Relaxed structures from a DFT study of NH2 adsorbed on Si-terminated tetragonal WSi2(112) precovered with 7.2 N per nm²

They can include metastable forms and reference structures, such as a clean host or a free molecule. Learned potentials proposed many of the starting structures, and made any amorphous part.

A slab (H2N10Si60W24), relaxed in rev-vdW-DF2 with the first 48 atoms held:
96
Lattice="12.8777 0 0 -3.2607 9.6582 0 0 0 25" pbc="T T F"
Si 3.079 3.092 6
Si 9.518 3.092 6
Si -0.154 6.311 6
Si 6.285 6.311 6
Si 3.051 9.531 6
Si 9.49 9.531 6
Si 5.51 2.3 6.67
Si 11.949 2.3 6.67
Si 2.276 5.519 6.67
Si 8.715 5.519 6.67
Si -0.957 8.739 6.67
Si 5.482 8.739 6.67
W 1.479 1.485 7.322
W 7.918 1.485 7.322
W 4.685 4.705 7.322
W 11.124 4.705 7.322
W 1.451 7.924 7.322
W 7.89 7.924 7.322
Si 3.887 0.671 7.973
Si 10.326 0.671 7.973
Si 0.654 3.89 7.973
Si 7.093 3.89 7.973
Si 3.86 7.109 7.973
Si 10.299 7.109 7.973
Si 3.085 3.098 8.643
Si 9.524 3.098 8.643
Si -0.148 6.317 8.643
Si 6.29 6.317 8.643
Si 3.057 9.537 8.643
Si 9.496 9.537 8.643
W 5.493 2.283 9.294
W 11.932 2.283 9.294
W 2.26 5.503 9.294
W 8.699 5.503 9.294
W -0.973 8.722 9.294
W 5.465 8.722 9.294
Si 1.462 1.468 9.946
Si 7.901 1.468 9.946
Si 4.668 4.688 9.946
Si 11.107 4.688 9.946
Si 1.435 7.907 9.946
Si 7.874 7.907 9.946
Si 3.893 0.676 10.616
Si 10.332 0.676 10.616
Si 0.66 3.896 10.616
Si 7.099 3.896 10.616
Si 3.866 7.115 10.616
Si 10.304 7.115 10.616
W 3.056 3.077 11.251
W 9.482 3.125 11.326
W -0.114 6.289 11.347
W 6.295 6.309 11.261
W 9.48 9.523 11.261
W 3.049 9.528 11.373
Si 5.48 2.277 11.93
Si 11.912 2.307 11.934
Si 2.293 5.491 11.921
Si 8.697 5.59 11.864
Si -0.937 8.694 11.921
Si 5.497 8.738 11.957
Si 4.671 4.72 12.425
Si 1.452 1.451 12.482
Si 7.931 7.968 12.574
Si 11.194 4.76 12.678
Si 7.961 1.555 12.769
Si 1.526 7.954 12.797
W 3.86 0.715 13.22
W 0.686 3.798 13.232
W 6.987 4.002 13.217
W 3.929 7.085 13.205
W 10.317 7.141 13.171
W 10.371 0.728 13.259
Si 9.417 3.625 13.903
Si -3.163 9.378 13.868
Si 0.185 6.197 14.023
Si 6.445 0.07 14.07
Si 2.692 2.68 14.129
Si 5.95 6.034 14.084
Si -0.879 8.778 14.532
Si 5.286 2.834 14.617
N 8.376 4.819 14.571
Si 5.921 8.613 14.636
Si 11.95 2.38 14.663
Si 3.028 5.313 14.719
N 11.957 0.645 14.817
N 10.214 2.405 14.75
N -1.045 7.08 14.814
N 5.316 1.106 14.866
N 1.304 5.206 14.863
N 4.187 8.587 14.87
N 3.76 3.708 15.082
Si 8.599 6.545 15.09
N 6.877 7.126 15.078
N 9.223 6.789 16.655
H 10.229 6.745 16.798
H 8.682 6.662 17.506

A slab (H2N10Si60W24), relaxed in rev-vdW-DF2 with the first 48 atoms held:
96
Lattice="12.8777 0 0 -3.2607 9.6582 0 0 0 25" pbc="T T F"
Si 3.079 3.092 6
Si 9.518 3.092 6
Si -0.154 6.311 6
Si 6.285 6.311 6
Si 3.051 9.531 6
Si 9.49 9.531 6
Si 5.51 2.3 6.67
Si 11.949 2.3 6.67
Si 2.276 5.519 6.67
Si 8.715 5.519 6.67
Si -0.957 8.739 6.67
Si 5.482 8.739 6.67
W 1.479 1.485 7.322
W 7.918 1.485 7.322
W 4.685 4.705 7.322
W 11.124 4.705 7.322
W 1.451 7.924 7.322
W 7.89 7.924 7.322
Si 3.887 0.671 7.973
Si 10.326 0.671 7.973
Si 0.654 3.89 7.973
Si 7.093 3.89 7.973
Si 3.86 7.109 7.973
Si 10.299 7.109 7.973
Si 3.085 3.098 8.643
Si 9.524 3.098 8.643
Si -0.148 6.317 8.643
Si 6.29 6.317 8.643
Si 3.057 9.537 8.643
Si 9.496 9.537 8.643
W 5.493 2.283 9.294
W 11.932 2.283 9.294
W 2.26 5.503 9.294
W 8.699 5.503 9.294
W -0.973 8.722 9.294
W 5.465 8.722 9.294
Si 1.462 1.468 9.946
Si 7.901 1.468 9.946
Si 4.668 4.688 9.946
Si 11.107 4.688 9.946
Si 1.435 7.907 9.946
Si 7.874 7.907 9.946
Si 3.893 0.676 10.616
Si 10.332 0.676 10.616
Si 0.66 3.896 10.616
Si 7.099 3.896 10.616
Si 3.866 7.115 10.616
Si 10.304 7.115 10.616
W 3.04 3.086 11.265
W 9.489 3.115 11.334
W -0.115 6.284 11.345
W 6.301 6.306 11.258
W 9.49 9.513 11.265
W 3.047 9.537 11.37
Si 5.477 2.286 11.941
Si 11.906 2.297 11.926
Si 2.309 5.513 11.895
Si 8.696 5.571 11.868
Si -0.928 8.7 11.907
Si 5.488 8.724 11.962
Si 4.639 4.725 12.439
Si 1.456 1.454 12.505
Si 7.928 7.983 12.542
Si 11.193 4.744 12.706
Si 7.961 1.544 12.77
Si 1.548 7.974 12.767
W 3.862 0.718 13.218
W 6.967 3.983 13.204
W 3.939 7.096 13.189
W 10.348 7.137 13.214
W 10.378 0.712 13.262
W 0.692 3.789 13.261
Si 9.398 3.568 13.927
Si -3.114 9.393 13.851
Si 0.288 6.214 13.953
Si 6.457 0.057 14.072
Si 2.732 2.716 14.121
Si 5.891 5.984 14.12
Si -0.822 8.769 14.539
Si 5.31 2.812 14.649
N 1.48 5.178 14.641
Si 5.911 8.581 14.605
Si 11.96 2.344 14.654
N 8.369 4.705 14.694
N 11.979 0.611 14.819
N 10.227 2.363 14.763
Si 8.517 6.437 14.81
N -0.943 7.067 14.778
N 5.321 1.08 14.866
N 4.176 8.555 14.89
N 3.802 3.683 15.097
Si 3.212 5.401 15.097
N 6.873 7.082 15.09
N 3.512 6.046 16.65
H 3.582 7.059 16.735
H 3.244 5.581 17.514
